Calculated properties

- Sn₂Pd₄Ca₃ (C2/m): SevenNet-l3i5 (machine-learned potential) bulk modulus K 63 GPa